Simulation summary

Formula	Space group	Case	Method	Remark	Log10 of the equilibrium pairing constant (the pairs' concentration over the product of the lone atoms', all per host atom, in dilute solution at 100 °C)	Log10 of the equilibrium pairing constant (the pairs' concentration over the product of the lone atoms', all per host atom, in dilute solution at 400 °C)
Cu	Fm-3m, no. 225	substitutional Si-Ti pair (both on Cu sites), 108 atoms in the defect-free supercell	RPBE on rescaled r²SCAN geometries	not checked against measurements; only an order of magnitude, with no vibrational entropy	3.0	2.2
Mo	Im-3m, no. 229	Ru_Mo–Ru_Mo defect pair, 108 atoms in the defect-free supercell	RPBE on rescaled r²SCAN geometries	not checked against measurements; only an order of magnitude, with no vibrational entropy	2.2	1.6
Ru	P6_3/mmc, no. 194	Cu_Ru–Cu_Ru defect pair, 96 atoms in the defect-free supercell	r²SCAN	not checked against measurements; only an order of magnitude, with no vibrational entropy	3.7	2.4